First-principles data

crystal, symmetry, system, method, ionization potential (IP) [eV]
F2In, C2/c, "(111) facet, outermost layer F, subsurface F and F, from the bulk band edges", hybrid DFT (HSE06), 5.83